C20H20F6O4PS12 in P-1
functional: r2SCAN+rVV10
reflectance at a wavelength of 450 nm: 13 %
reflectance at a wavelength of 550 nm: 11 %
reflectance at a wavelength of 633 nm: 9 %
reflectance at a wavelength of 650 nm: 8 %

CaY4Zn5 in P4/mmm
functional: r2SCAN meta-GGA
reflectance at a wavelength of 450 nm: 48 %
reflectance at a wavelength of 550 nm: 50 %
reflectance at a wavelength of 633 nm: 50 %
reflectance at a wavelength of 650 nm: 50 %

La6 Pt2 S1 Se3 in C2/m
functional: r2SCAN+rVV10
reflectance at a wavelength of 450 nm: 21 %
reflectance at a wavelength of 550 nm: 17 %
reflectance at a wavelength of 633 nm: 22 %
reflectance at a wavelength of 650 nm: 25 %

MgBi2 in Cmcm
functional: r2SCAN+rVV10
reflectance at a wavelength of 450 nm: 61 %
reflectance at a wavelength of 550 nm: 68 %
reflectance at a wavelength of 633 nm: 71 %
reflectance at a wavelength of 650 nm: 71 %

Au1 Pd4 Sn1 in C2/m
functional: r2SCAN meta-GGA
reflectance at a wavelength of 450 nm: 51 %
reflectance at a wavelength of 550 nm: 59 %
reflectance at a wavelength of 633 nm: 62 %
reflectance at a wavelength of 650 nm: 62 %

La1 Pt1 Si1 Sn1 in P2_1/m
functional: r2SCAN meta-GGA
reflectance at a wavelength of 450 nm: 47 %
reflectance at a wavelength of 550 nm: 48 %
reflectance at a wavelength of 633 nm: 47 %
reflectance at a wavelength of 650 nm: 47 %

Ga2 Ni4 Y3 in C2/m
functional: r2SCAN meta-GGA
reflectance at a wavelength of 450 nm: 51 %
reflectance at a wavelength of 550 nm: 55 %
reflectance at a wavelength of 633 nm: 55 %
reflectance at a wavelength of 650 nm: 55 %

MgAgAu in Cmcm
functional: r2SCAN meta-GGA
reflectance at a wavelength of 450 nm: 67 %
reflectance at a wavelength of 550 nm: 79 %
reflectance at a wavelength of 633 nm: 82 %
reflectance at a wavelength of 650 nm: 82 %